Computed values

With r²SCAN, we obtain for YFeBC [P4/nmm, no. 129] a magnetic moment of 0.54 μB per atom.
With r²SCAN, we obtain for HfPd₃In₂ [Cmmm, no. 65] an E_form of -0.66 eV atom⁻¹.